{"formula": "La₂AgSn₃", "sg": "Cm", "xc": "PBEsol", "remark": "without LO-TO splitting", "highest phonon wavenumber at q = 0 (without LO–TO splitting) [cm⁻¹]": 171}
{"formula": "Sr₂ZrAlO₆", "sg": "Fm3̄m", "xc": "MACE-MPA-0 (machine-learned potential)", "atomic volume [Å3/atom]": 13}
{"formula": "Mg₄CuTl", "sg": "I422", "xc": "r2SCAN", "atomic volume [Å3/atom]": 21}
{"formula": "CsInS₂", "sg": "R3̄m", "xc": "PBEsol", "min. optical phonon freq. at Γ (imag. as negative) [cm⁻¹]": 56.20, "ε∞ (isotropic average)": 6.047, "orientationally averaged refractive index in the long-wavelength limit": 2.459}
{"formula": "Y₂Ni₂Te", "sg": "P6̄m2", "case": "-2% biaxial strain in the (0001) plane", "xc": "PBEsol", "atomic volume [Å3/atom]": 21}
{"formula": "CsLiAgCl₂I", "sg": "P2₁", "xc": "PBEsol", "electron effective mass [m₀]": 0.39}
{"formula": "Li₄HgN₂", "sg": "R3̄m", "xc": "PET-OMAD-S (machine-learned potential)", "remark": "without LO-TO splitting", "highest phonon wavenumber at q = 0 (without LO–TO splitting) [cm⁻¹]": 637}
{"formula": "zircon (ZrSiO₄)", "case": "+1% biaxial strain in the (110) plane", "xc": "PBEsol", "elastic strain energy [meV atom⁻¹]": 1.984, "average of the two in-plane principal stresses (tension taken as positive) [GPa]": 3.114}
{"formula": "cubic AlN", "sg": "F4̄3m", "case": "-1.5% uniaxial strain along [111]", "expt.": "unstrained AlN (zinc blende, F-43m): band gap = 5.34 eV (indirect)", "xc": "HSE06", "calculated band gap Eg [eV]": 4.5}
{"formula": "NbW₂Mo₉", "sg": "Immm", "case": "+0.75% biaxial strain in the (010) plane", "xc": "PBEsol", "atomic volume [Å3/atom]": 16}
{"formula": "ordered Mg₀.₂₅Cd₀.₂₅Hg₀.₂₅Zn₀.₂₅Te", "sg": "Pm", "xc": "DSH", "calculated direct gap Eg,dir [eV]": 1.858}
{"formula": "Sr₂Cu₂CoO₂S₂", "sg": "I4/mmm", "xc": "PBEsol+SOC", "total magnetic moment per atom [μB/atom]": 0.2}
{"formula": "LaZn4Ag2", "sg": "I4/mmm", "xc": "PET-OMAD-S (machine-learned potential)", "polycrystalline shear modulus in the Voigt-Reuss-Hill approximation [GPa]": 29.24, "modulus of elasticity (Hill average) [GPa]": 78.52, "elastic stiffness c11 [GPa]": 141.2, "elastic stiffness c12 [GPa]": 58.95, "elastic stiffness c13 [GPa]": 44.87, "elastic stiffness c33 [GPa]": 170.4}
{"formula": "AgC₂N₃", "sg": "Pnma", "case": "+1% biaxial strain in the (001) plane", "xc": "PBEsol", "elastic strain energy [meV atom⁻¹]": 0.127, "average of the two in-plane principal stresses (tension taken as positive) [GPa]": 0.190}
{"formula": "CaTiIr2", "sg": "P4/mmm", "xc": "PBEsol", "density of states within about 0.2 eV of the Fermi energy [states/eV per atom]": 0.392, "polycrystalline shear modulus in the Voigt-Reuss-Hill approximation [GPa]": 69.74, "modulus of elasticity (Hill average) [GPa]": 181.0, "elastic stiffness c11 [GPa]": 266.2, "elastic stiffness c12 [GPa]": 88.03, "elastic stiffness c13 [GPa]": 100.7}
{"formula": "Al₄Se₃S₂", "sg": "C2/m", "xc": "BEEF-vdW", "calculated band gap Eg [eV]": 0.0}